Calculated properties

According to r2SCAN+SOC, the (101) face of Au₂ScY₂ in #127 (11.8 Å slab) has a work function φ of 3.23 eV.
According to hybrid DFT (HSE06), the (100) surface of Ta2Co in I4/mcm (6.1 Å film) (remark: doubtful: it includes the strain energy of another functional's geometry) has a surface energy σ of 3.15 J/m².